Computed values

compound & symmetry & case & theory & net moment [μB/atom] & experimental value \\
\hline
RuCoSnAl & P4mm & ε$_{biax}$ = +1% in the (001) plane & GGA-PBE & 0.10 & - \\
VO$_2$Br & P4/mmm & fixed TaO$_2$Br cell & GGA-PBEsol & 0.00 & - \\
BiFeO$_3$ & P4mm & ε$_{biax}$ = -1.5% in the (001) plane & rev-vdW-DF2 & 0.00 & BiFeO3 (perovskite): saturation moment per atom 0.01 μB (in a saturating field, 5 K, weak ferromagnetism of canted antiferromagnet, epitaxial film, SQUID magnetometry) \\
CrVO4-type PVO$_4$ & Cmcm & - & r²SCAN & 0.00 & - \\